Simulation summary

Calculations on Zr on Y's site next to a vacancy of Y in cubic Y2O3 (space group Ia-3) with hybrid DFT (HSE06) (remark: the host may rearrange around Zr_Y–v_Y(+2); the host may rearrange around Zr_Y–v_Y(+1)) yield a transition level above valence band (+2/+1) of 0.67 eV and a transition level below conduction band (+2/+1) of 4.99 eV.
Calculations on a hydrogen interstitial defect (Hᵢ) in HfSnO₄ (space group Cmmm, #65) with hybrid DFT (HSE06) yield a transition level above valence band (+1/0) of 4.10 eV and a transition level below conduction band (+1/0) of 0.02 eV.